{"formula": "Na6S2O9", "sg": "#139", "case": "Vac_O^0 (6-fold site), 34-atom cell", "xc": "DSH", "remark": "doubtful", "theoretical max. energy gap near EF [eV]": 4.162}
{"formula": "Y2FeIrGa4(110) surface", "sg": "#38", "case": "8.9 Å film", "xc": "r2SCAN+rVV10", "remark": "not the ground state", "near-Fermi-level density of states (DOS, window half-width ≈ 0.2 eV) [states/eV per atom]": 0.561, "spin polarization near the Fermi level [%]": -13.16, "largest atomic spin magnetic moment [μ_B]": 2.920}
{"formula": "AgBi2O3F(010) surface", "sg": "#11", "case": "3.5 Å film", "xc": "r2SCAN+D4", "E_surf [J m⁻²]": 0.4}
{"formula": "La2CoPtGe4", "sg": "Amm2", "case": "(110) surface, 7.6 Å film", "xc": "GGA-PBEsol", "E_vac − EF [eV]": 3.8}